Calculations on BaYTe2F (P4/mmm) with PET-MAD-S 1.6+D3(BJ) (machine-learned potential) yield a G_VRH of 30.09 GPa, a Young's modulus (Voigt–Reuss–Hill average) of 75.49 GPa, a C11 of 112.8 GPa, a C12 of 25.32 GPa, a C13 of 9.72 GPa and a C33 of 147.3 GPa. Calculations on SrMgHfPt2 (I-4m2) with MACE-MPA-0 (machine-learned potential) yield a G_VRH of 25.69 GPa, a Young's modulus (Voigt–Reuss–Hill average) of 69.04 GPa, a C11 of 93.82 GPa, a C12 of 51.23 GPa, a C13 of 65.84 GPa and a C33 of 124.5 GPa.